tetragonal yttrium dicarbide, Ba substituting for Y (Ba$_{Y}$), 1 out of 8 by hybrid DFT (HSE06) => electronic density of states near the Fermi level (within about 0.4 eV) 0.226 states/eV per atom
ZrPdIn$_{2}$ (space group P4/mmm), neutral interstitial In (In$_{i}$), 32-atom supercell, referenced to the pure elements by hybrid DFT (HSE06) (remark: doubtful: it includes the strain energy of another functional's geometry) => defect formation energy 4.6 eV
ordered Ba$_{2}$Si$_{0.5}$Ge$_{0.5}$ (space group R$\bar{3}$m) by hybrid DFT (HSE06) => calculated E$_{gap}$ 0.4 eV
In5Al3As8 (space group Pm), neutral In vacancy (site 5 of 5), 32-atom cell, from the pure elements by PET-OMAD-S+D3(BJ) (machine-learned potential) => defect formation energy 3.0 eV
monoclinic ReMo2WSe8 (space group Pm), 2D sheet, 1 ML by optB86b-vdW => electronic density of states near the Fermi level (within about 0.2 eV) 0.478 states/eV per atom
Sc8PdCu2 (space group C2/m), neutral Cu vacancy, 33-atom cell by DFT (r2SCAN) => electronic density of states near the Fermi level (within about 0.4 eV) 0.948 states/eV per atom
SrMg3SnN4 (space group Cm), neutral Mg vacancy (site 3 of 3), 27-atom cell by M08-HX => calculated electronic gap between occupied and empty levels 1.760 eV, total spin moment per cell 2 Bohr magnetons, highest spin moment of any atom 0.502 Bohr magnetons
K$_{2}$MgC$_{2}$O$_{6}$ (space group R$\bar{3}$m), neutral missing Mg atom (v$_{Mg}$), 44-atom supercell, referenced to the pure elements by DFT (LDA) (remark: doubtful: it includes the strain energy of another functional's geometry) => defect formation energy 8.3 eV